amorphous In-Ga-Zn-O (In:Ga:Zn = 1:2:1), In atom (bonded to 6 O at 2.10 to 2.46 Å), no defects, quench #4
functional: HSE06 on r²SCAN geometries
remark: such values missed their lab check, which had only other elements; a learned potential made the glass
¹¹⁵In quadrupolar coupling constant C_Q: -231 MHz

MoO2Cl2 on O-precovered Mo(110) (10.7 O/nm²), slab cell with a surface area of 1.12 nm²
functional: rev-vdW-DF2
remark: this method missed its lab check on clean surfaces; the layer rearranges into a higher form than its reference, and a lower one may exist; an adsorbed state may be short-lived; it may split as it lands; the layer has a lower arrangement that the search missed
E_ads (negative if bound): -2.75 eV
change in adsorption energy relative to the clean surface (positive = weaker binding): 2.24 eV

monoclinic HfO2 (P21/c), interstitial Fe, charge -1, spin 1/2, about C1 symmetry, nucleus: O with 3 Hf at 2.05 to 2.15 Å, 2.77 Å from the atom with the most spin
functional: DD-PBE0 on HSE06 geometries
isotropic ¹⁷O HFCC: -15.7 MHz
anisotropic ¹⁷O hyperfine coupling constant b (A∥ = a + 2b): -3.48 MHz
quadrupolar coupling constant χ of oxygen-17: 1.05 MHz
integrated spin magnetization in the atom's Voronoi volume: 0.021 electrons

4H-silicon carbide, substitutional Sb on the C site, 4H structure, hexagonal C lattice site, charge-neutral, spin moment 1 μB, orientation-averaged
functional: HSE06 (partly with r²SCAN force constants) + T-matrix and Boltzmann transport
remark: the same calculation in r2SCAN missed its lab check; leaves out scattering by the defect's spin or reorientation; from a small supercell, whose images affect the defect strongly
defect concentration for a 10% reduction in lattice thermal conductivity at room temperature: 9.5e+17 cm⁻³
defect concentration for a 50% reduction in lattice thermal conductivity at room temperature: 3.1e+19 cm⁻³

a-GaZnO (Ga:Zn = 1:2), O atom (bonded to 1 Ga and 3 Zn; 3.21 Å from the defect) at interstitial H (charge +1; as a hydroxyl; nearest metals Zn at 2.3 Å, Ga at 2.4 Å, Ga at 2.8 Å, Zn at 3.0 Å and Zn at 3.1 Å)
functional: DFT-r2SCAN
remark: such values missed their lab check; a learned potential made the glass; includes a lasting rearrangement of the glass; the sign means little, as η is near 1
NQCC C_Q for ¹⁷O: -3.18 MHz
EFG asymmetry parameter η: 0.94

CH3CHO adsorbed on Al/Co-terminated CoAl(110)
functional: rev-vdW-DF2
remark: this method missed its lab check on binding energies
harmonic Gibbs free energy of adsorption at 10 Pa and 200 °C: -0.19 eV
harmonic Gibbs free energy of adsorption at 10 Pa and 300 °C: 0.09 eV
harmonic Gibbs free energy of adsorption at 10 Pa and 400 °C: 0.37 eV

MFM capacitor at V = 0 (film: Pca21 Hf0.5Zr0.5O2 (111), both electrodes: Ru (0001)), 6 cation planes thick, ordered alloy, at +1% biaxial strain, hcp Ru strained to fit the film, abrupt single-domain model, polarization counted from cubic fluorite
functional: LDA on r²SCAN+rVV10 geometries
remark: the same calculation in HSE06 missed its lab check
n-type Schottky barrier with polarisation pointing away from the interface: 1.50 eV
electron Schottky barrier height with polarization pointing toward the interface: 1.68 eV
p-type Schottky barrier with polarisation pointing away from the interface: 2.43 eV
depth of the valence-band maximum below the electrode Fermi level (P toward the interface): 2.25 eV

h-BN-like AlN with 27.1% Sc substitution on the cation sublattice, layers constrained to be planar, wz (0001) in-plane lattice, ε∥ = 0%, 1 SQS, Al35Sc13N48
functional: r²SCAN+rVV10
mean net Bader charge of Al: 2.52 e
mean net Bader charge of Sc: 1.85 e
mean net Bader charge of N: -2.34 e

gaseous WF4(OH)⁻, triplet, anion of: tetrafluoro(hydroxo)tungsten
functional: PBE0-D3(BJ)//ωB97X-D3(BJ)
remark: the singlet is spin-contaminated, so the true gap may differ much; a ground state's spin is unsure
electronic energy difference (singlet minus triplet): 0.15 eV

amorphous In-Ga-Zn-O (In:Ga:Zn = 2:1:2), Zn atom (neighbours O at 1.97, 1.97 and 2.13 Å; nearest metal Ga at 2.84 Å; 1.9 Å from the defect) with the most spin in its sphere at an O vacancy (charge +1; the missing O was bonded to 2 In, 1 Ga and 1 Zn; nearest metals Zn at 1.9 Å, In at 2.2 Å, Ga at 2.4 Å, In at 2.6 Å and Zn at 3.1 Å)
functional: LAK on r²SCAN geometries
remark: not checked against measurements; a learned potential made the glass; it may ionize in a larger cell; the isotropic part lacks core polarization; this form is never the stable one in HSE06
zinc-67 isotropic hyperfine constant: 434 MHz
principal ⁶⁷Zn hyperfine coupling constant of smallest magnitude: 425 MHz
principal value of A(⁶⁷Zn) with the second-largest magnitude: 427 MHz
largest-magnitude ⁶⁷Zn A-tensor principal component: 450 MHz

SiOCH, modeled as methylated amorphous SiO2 with 2.8 Si-CH3 and 1.4 OH per nm², reaction O-H* + RuCpEt(CO)2 → O-Ru(C5H5)(CO)2* + C2H6 (RuCpEt(CO)2 = dicarbonyl(cyclopentadienyl)(ethyl)ruthenium) at a full inhibitor layer of (dimethylamino)trimethylsilane (bound by SiMe3(NMe2) + H* → SiC3H9* + C2H7N; 0.7 per nm²), in-plane cell area 1.45 nm²
functional: HSE06-D3(BJ)//r²SCAN+rVV10
remark: not checked against measurements; a higher saddle may lie on the way; an unconfirmed saddle; one patch of a glass that a learned potential made; the slab may have a lower form
apparent activation energy relative to the separated reactants: 2.28 eV
reaction barrier from the adsorbed state: 2.98 eV
ΔE‡ shift of the TS level by the inhibitor (inhibited − uninhibited, best site on each): 1.48 eV

SiSiSi adsorbed on Ir(211)
functional: optB88-vdW//rev-vdW-DF2
remark: the same calculation in rev-vdW-DF2 missed its lab check; an adsorbate's atoms are at most weakly bonded to each other
formation energy referenced to gas-phase SiH4 and H2: -5.85 eV

an O vacancy in amorphous In-Ga-Zn oxide (In:Ga:Zn = 3:1:2)
functional: DD-PBE0
remark: a learned potential made the glass; not checked against measurements
inter-site standard deviation of the lowest single-step vacancy migration energy, charge +2: 0.25 eV

a-InGaO (In:Ga = 2:1), 12 O atoms (those within 4 Å of the defect) at an O vacancy (charge +2; the missing O was bonded to 3 In and 1 Ga; nearest metals Ga at 2.1 Å, In at 2.2 Å, In at 2.6 Å, In at 2.6 Å and Ga at 3.3 Å)
functional: DFT-r2SCAN
remark: not checked against measurements; a learned potential made the glass; without the cell's charged background, about 0.2 eV higher per unit of positive charge
site-averaged initial-state O 1s CLBE shift relative to the same sites without the defect: 0.30 eV

Σ13 (31-40)[0001] symmetric tilt grain boundary in hcp Ti
functional: DFT-r2SCAN
remark: not checked against measurements
energy per unit area to cleave the defect-free crystal along the boundary planes: 4.10 J m⁻²

polar o-phase (Pca21) ZrO2(001) with RhAl(110) top and bottom contacts shorted together, tFE = 8 cation layers, RhAl (CsCl type) strained to the FE, abrupt interfaces, single domain, P referenced to Fm-3m fluorite
functional: r²SCAN+rVV10
remark: this method missed its lab check; includes any change in the interface's bonding
change in electron Schottky barrier height on polarization reversal (P away from minus toward the electrode): -0.24 eV
change in electron Schottky barrier height on polarization reversal, scaled to a thick film (P away from minus toward the electrode): -0.21 eV
eff. screening length: -0.018 Å